DFT results

| crystal | symmetry | theory | a-axis lattice constant [angstrom] | cell length b [angstrom] | length of lattice vector c [angstrom] | crystal density [g/cm³] | mean nearest-neighbor separation [angstrom] | conventional unit cell angle β [°] |
|---|---|---|---|---|---|---|---|---|
| Pd3Ni3GeSi2 | Pm | DFT (PBEsol) | 6.210 | 3.385 | 6.234 | 9.045 | 2.345 | 119.0 |